{"compound": "Lu1 N4 Ti3", "space_group": "Pm-3m", "method": "PBEsol", "formation energy from the elements [eV atom⁻¹]": -1.82}
{"compound": "CdZn2Te3", "space_group": "I-4m2", "method": "PET-OMat-S (machine-learned potential)", "formation energy from the elements [eV atom⁻¹]": -0.46}
{"compound": "Al3 Ir1", "space_group": "P63/mmc", "method": "PBEsol", "formation energy from the elements [eV atom⁻¹]": -0.65}
{"compound": "Zr2TaC2N", "space_group": "P-3m1", "method": "SevenNet-l3i5 (machine-learned potential)", "formation energy from the elements [eV atom⁻¹]": -1.14}
{"compound": "Bi2 Ca1 Mg2", "space_group": "P-3m1", "method": "LDA", "formation energy from the elements [eV atom⁻¹]": -0.62}
{"compound": "TaHfC2", "space_group": "P-3m1", "method": "LDA", "remark": "doubtful: it includes the strain energy of another functional's geometry", "formation energy from the elements [eV atom⁻¹]": -0.43}
{"compound": "C2 Hf1 Zr1", "space_group": "P4/mmm", "method": "r2SCAN", "formation energy from the elements [eV atom⁻¹]": -1.10}
{"compound": "La1 Sr3", "space_group": "Pm-3m", "method": "r2SCAN", "remark": "doubtful: it includes the strain energy of another functional's geometry", "formation energy from the elements [eV atom⁻¹]": 0.21}